Computed values

Task: estimate the r2SCAN meta-GGA result for the I(S) defect in orthorhombic CdAg2SiS2Se2 (space group Fmm2) (substituted fraction x = 1/8).
Answer: calculated largest gap near EF 0.852 eV and calculated HOMO-LUMO gap 0.000 eV